Simulation summary

amorphous InGaO_x (In/Ga = 1/5), O atom (bonded to 3 Ga at 1.85 to 1.87 Å) (the lower in coupling of 2 such), pristine structure from quench run 3; r2SCAN with semicore states (remark: such values missed their lab check; a learned potential made the glass); NQCC C_Q for ¹⁷O -3.75 MHz
a-In–Ga–Zn–O with cation ratio In:Ga:Zn = 1:4:1, O atom (bonded to 2 Ga and 1 Zn; 3.13 Å from the defect) at an O vacancy (charge 0; the missing O was bonded to 1 Ga and 2 Zn; nearest metals Zn at 1.5 Å, Ga at 1.7 Å, Zn at 1.9 Å, Ga at 3.2 Å and In at 3.6 Å); LAK on r2SCAN geometries (remark: such values missed their lab check; a learned potential made the glass; includes a lasting rearrangement of the glass); NQCC C_Q for ¹⁷O 5.47 MHz
amorphous InGaO_x (In/Ga = 1/2), O atom (bonded to 2 In and 1 Ga; 2.83 Å from the defect) at an O vacancy (charge +2; the missing O was bonded to 3 Ga; nearest metals Ga at 1.9 Å, Ga at 2.1 Å, Ga at 2.4 Å, Ga at 3.1 Å and In at 3.3 Å); r2SCAN meta-GGA (remark: such values missed their lab check; a learned potential made the glass); NQCC C_Q for ¹⁷O 6.27 MHz; η (EFG) 0.37
a-In–Ga–Zn–O with cation ratio In:Ga:Zn = 3:2:1, O atom (bonded to 2 In and 1 Ga at 1.85 to 2.20 Å), pristine structure from quench run 7; LAK on r2SCAN geometries (remark: such values missed their lab check; a learned potential made the glass); NQCC C_Q for ¹⁷O -3.57 MHz
amorphous InGaO_x (In/Ga = 2/1), O atom (bonded to 3 In; 1.84 Å from the defect) at interstitial H (charge +1; as a hydroxyl; nearest metals In at 2.5 Å, In at 2.6 Å, In at 2.7 Å, In at 2.7 Å and Ga at 3.2 Å); LAK on r2SCAN geometries (remark: such values missed their lab check; a learned potential made the glass); NQCC C_Q for ¹⁷O 3.99 MHz
a-In–Ga–Zn–O with cation ratio In:Ga:Zn = 1:1:4, O atom (bonded to 1 In, 1 Ga and 1 Zn; 2.89 Å from the defect) at an O vacancy (charge 0; the missing O was bonded to 1 In and 3 Zn; nearest metals Zn at 1.5 Å, Zn at 1.6 Å, Zn at 1.6 Å, In at 2.4 Å and Zn at 3.6 Å); r2SCAN meta-GGA (remark: such values missed their lab check; a learned potential made the glass); NQCC C_Q for ¹⁷O 4.52 MHz; η (EFG) 0.35
amorphous phase of InGaZnO₄ (3 K/ps quench), O atom (bonded to 1 In and 2 Ga; 3.66 Å from the defect) at an O vacancy (charge +2; the missing O was bonded to 2 In and 2 Zn; nearest metals Zn at 2.1 Å, In at 2.2 Å, In at 2.3 Å, Zn at 2.5 Å and Ga at 2.7 Å); HSE06 on r2SCAN geometries (remark: such values missed their lab check; a learned potential made the glass; includes a lasting rearrangement of the glass); NQCC C_Q for ¹⁷O 5.44 MHz
amorphous InZnO_x (In/Zn = 5/1), O atom (bonded to 3 In; 2.85 Å from the defect) at an O vacancy holding one H (charge +1; as H on metal; the missing O was bonded to 4 In; nearest metals In at 2.0 Å, In at 2.3 Å, In at 2.5 Å, In at 2.9 Å and Zn at 3.4 Å); LAK on r2SCAN geometries (remark: such values missed their lab check; a learned potential made the glass); NQCC C_Q for ¹⁷O 3.23 MHz